Simulation summary

We ran PBEsol + non-self-consistent spin-orbit coupling on rescaled r²SCAN geometries on a freestanding NW (wire axis ∥ [100], D = 0.76 nm) of cubic TaC (tantalum monocarbide) (space group Fm-3m) (18-atom Ta<sub>9</sub>C<sub>9</sub> repeat unit, axial transport at 300 K) (remark: not checked against measurements) and found that its ballistic quantum conductance at ΔE<sub>F</sub> = -0.2 eV is 5.38 G₀, its ballistic quantum conductance at ΔE<sub>F</sub> = -0.1 eV is 5.15 G₀, its ballistic quantum conductance at ΔE<sub>F</sub> = +0.1 eV is 5.00 G₀ and its ballistic quantum conductance at ΔE<sub>F</sub> = +0.2 eV is 4.99 G₀.
We ran RPBE on rescaled r²SCAN geometries on a freestanding NW (wire axis ∥ [111], D = 1.97 nm) of cubic Ta (tantalum metal) (space group Im-3m) (48 atoms per unit cell, T = 300 K, transport along the wire axis) (remark: not checked against measurements; the k-mesh may miscount a channel) and found that its G<sub>ball</sub> is 25.9 G₀, its ballistic Landauer conductance per cross-sectional area G/A is 0.649 ×10¹⁵ S/m², its ballistic G/A as a fraction of the bulk value is 0.384 and its electrical conductivity normalized to the bulk value for the same constant relaxation time is 0.191.
When a free-standing 0.77 nm diameter [110] nanowire of AuAl2 (space group Fm-3m) (11 atoms per repeat, as Al7Au4, 300 K, current along the wire) is calculated with r2SCAN meta-GGA (remark: not checked against measurements), the ballistic quantum conductance at ΔE<sub>F</sub> = -0.2 eV is 4.11 G₀, the ballistic quantum conductance at ΔE<sub>F</sub> = -0.1 eV is 4.35 G₀, the ballistic quantum conductance at ΔE<sub>F</sub> = +0.1 eV is 4.80 G₀ and the ballistic quantum conductance at ΔE<sub>F</sub> = +0.2 eV is 5.53 G₀.
We ran DFT (PBEsol) on a free-standing 0.47 nm diameter [111] nanowire of Co (space group Fm-3m) (10 atoms per repeat, 300 K, current along the wire) (remark: not checked against measurements; partly reconstructed from the ideal cut; a lower magnetic state may have been missed) and found that its ballistic quantum conductance at ΔE<sub>F</sub> = -0.2 eV is 2.31 G₀, its ballistic quantum conductance at ΔE<sub>F</sub> = -0.1 eV is 2.32 G₀, its ballistic quantum conductance at ΔE<sub>F</sub> = +0.1 eV is 2.85 G₀ and its ballistic quantum conductance at ΔE<sub>F</sub> = +0.2 eV is 2.70 G₀.
When a freestanding NW (wire axis ∥ [110], D = 0.99 nm) of tetragonal Os<sub>2</sub>Al<sub>3</sub> (space group I4/mmm) (25-atom Al<sub>15</sub>Os<sub>10</sub> repeat unit, axial transport at 300 K) is calculated with PBEsol + non-self-consistent spin-orbit coupling on rescaled r²SCAN geometries (remark: not checked against measurements; partly reconstructed from the ideal cut; functionals differ widely on its moments), the ballistic quantum conductance at ΔE<sub>F</sub> = -0.2 eV is 4.06 G₀, the ballistic quantum conductance at ΔE<sub>F</sub> = -0.1 eV is 4.33 G₀, the ballistic quantum conductance at ΔE<sub>F</sub> = +0.1 eV is 3.79 G₀ and the ballistic quantum conductance at ΔE<sub>F</sub> = +0.2 eV is 4.08 G₀.
We ran PBEsol + non-self-consistent spin-orbit coupling on rescaled r²SCAN geometries on a freestanding NW (wire axis ∥ [001], D = 0.45 nm) of tetragonal Pt<sub>2</sub>Si (diplatinum silicide) (space group I4/mmm) (6-atom Pt<sub>4</sub>Si<sub>2</sub> repeat unit, axial transport at 300 K) (remark: not checked against measurements; partly reconstructed from the ideal cut) and found that its ballistic quantum conductance at ΔE<sub>F</sub> = -0.2 eV is 0.999 G₀, its ballistic quantum conductance at ΔE<sub>F</sub> = -0.1 eV is 0.946 G₀, its ballistic quantum conductance at ΔE<sub>F</sub> = +0.1 eV is 0.976 G₀ and its ballistic quantum conductance at ΔE<sub>F</sub> = +0.2 eV is 1.50 G₀.
We ran RPBE on rescaled r²SCAN geometries on a freestanding NW (wire axis ∥ [2-1-10], D = 0.97 nm) of hexagonal Re (rhenium) (space group P6<sub>3</sub>/mmc) (14 atoms per unit cell, T = 300 K, transport along the wire axis) (remark: not checked against measurements) and found that its G<sub>ball</sub> is 13.1 G₀, its ballistic Landauer conductance per cross-sectional area G/A is 1.34 ×10¹⁵ S/m², its ballistic G/A as a fraction of the bulk value is 1.21 and its electrical conductivity normalized to the bulk value for the same constant relaxation time is 1.12.
We ran PBEsol + non-self-consistent spin-orbit coupling on rescaled r²SCAN geometries on a freestanding NW (wire axis ∥ [2-1-10], D = 0.59 nm) of hexagonal NbSi<sub>2</sub> (niobium disilicide) (space group P6<sub>2</sub>22) (9-atom Nb<sub>3</sub>Si<sub>6</sub> repeat unit, axial transport at 300 K) (remark: not checked against measurements; partly reconstructed from the ideal cut; functionals differ widely on its moments) and found that its ballistic quantum conductance at ΔE<sub>F</sub> = -0.2 eV is 1.31 G₀, its ballistic quantum conductance at ΔE<sub>F</sub> = -0.1 eV is 1.98 G₀, its ballistic quantum conductance at ΔE<sub>F</sub> = +0.1 eV is 2.04 G₀ and its ballistic quantum conductance at ΔE<sub>F</sub> = +0.2 eV is 1.16 G₀.
We ran PBEsol on rescaled r²SCAN geometries on a freestanding NW (wire axis ∥ [111], D = 1.32 nm) of cubic CoSi (cobalt monosilicide) (space group P2<sub>1</sub>3) (98-atom Co<sub>49</sub>Si<sub>49</sub> repeat unit, axial transport at 300 K) (remark: not checked against measurements) and found that its ballistic quantum conductance at ΔE<sub>F</sub> = -0.2 eV is 4.18 G₀, its ballistic quantum conductance at ΔE<sub>F</sub> = -0.1 eV is 4.18 G₀, its ballistic quantum conductance at ΔE<sub>F</sub> = +0.1 eV is 3.48 G₀ and its ballistic quantum conductance at ΔE<sub>F</sub> = +0.2 eV is 3.29 G₀.
We ran PBEsol on rescaled r²SCAN geometries on a freestanding NW (wire axis ∥ [001], D = 0.93 nm) of orthorhombic ZrSi<sub>2</sub> (zirconium disilicide) (space group Cmcm) (15-atom Zr<sub>5</sub>Si<sub>10</sub> repeat unit, axial transport at 300 K) (remark: not checked against measurements; partly reconstructed from the ideal cut; very sensitive to the Fermi level) and found that its G<sub>ball</sub> is 2.21 G₀, its ballistic Landauer conductance per cross-sectional area G/A is 0.254 ×10¹⁵ S/m², its ballistic G/A as a fraction of the bulk value is 0.674, its electrical conductivity normalized to the bulk value for the same constant relaxation time is 0.439 and its percentage of ballistic conductance carried by majority-spin electrons is 51 %.
When a freestanding NW (wire axis ∥ [001], D = 0.85 nm) of tetragonal Ta<sub>2</sub>Si (ditantalum silicide) (space group I4/mcm) (18-atom Ta<sub>12</sub>Si<sub>6</sub> repeat unit, axial transport at 300 K) is calculated with PBEsol + non-self-consistent spin-orbit coupling on rescaled r²SCAN geometries (remark: not checked against measurements; functionals differ widely on its moments), the ballistic quantum conductance at ΔE<sub>F</sub> = -0.2 eV is 2.30 G₀, the ballistic quantum conductance at ΔE<sub>F</sub> = -0.1 eV is 2.99 G₀, the ballistic quantum conductance at ΔE<sub>F</sub> = +0.1 eV is 2.44 G₀ and the ballistic quantum conductance at ΔE<sub>F</sub> = +0.2 eV is 2.27 G₀.
We ran RPBE on rescaled r²SCAN geometries on a freestanding NW (wire axis ∥ [100], D = 2.53 nm) of cubic Al<sub>3</sub>Sc (scandium trialuminide) (space group Pm-3m) (120-atom Al<sub>90</sub>Sc<sub>30</sub> repeat unit, axial transport at 300 K) (remark: not checked against measurements) and found that its ballistic quantum conductance at ΔE<sub>F</sub> = -0.2 eV is 25.2 G₀, its ballistic quantum conductance at ΔE<sub>F</sub> = -0.1 eV is 23.6 G₀, its ballistic quantum conductance at ΔE<sub>F</sub> = +0.1 eV is 24.3 G₀ and its ballistic quantum conductance at ΔE<sub>F</sub> = +0.2 eV is 25.1 G₀.